crystal, symmetry, case, method, remark, result
reaction Rh(acac)(CO)2(g) + 3/2 N2H4(g) → Rh(s) + 3 HCN(g) + 4 CO(g) + 5 H2(g), -, acac: acetylacetonate, ωB97M(2) with measured sublimation enthalpies, the same calculation in ωB97M-V missed its lab check, reaction enthalpy at 298 K 5.09 eV
Cu, Fm-3m, "interstitial-substitutional C-S pair (S on the Cu site), 108-site supercell, pair distance 1.75 Å, no shared host neighbors, C coordinated to 4 Cu", PBEsol on rescaled r2SCAN geometries, not checked against measurements, binding energy (positive if they attract) 0.033 eV
additional Cl atom in a-Ti35Si22N43, -, "in one cell, at the highest saddle of the easiest endless path, with nearby atoms Ti 2.28, Si 2.48, Ti 2.53, N 2.55, N 2.60, Ti 2.63, Ti 2.68 Å away", DFT (r2SCAN), a learned potential made the glass, Bader charge of Cl -0.78 e; rough partial volume of Cl 13.8 Å³; largest displacement of a host atom (one of Ti) 1.14 Å
ordered Hf0.5Zr0.5O2, P-1, "Ga_Hf, ordered structure, atoms exchanged with the bulk elements", rev-vdW-DF2 with HSE06 band edges, not checked against measurements, formation energy with Fermi level in mid gap 6.12 eV; most stable charge with Fermi level in mid gap -1 e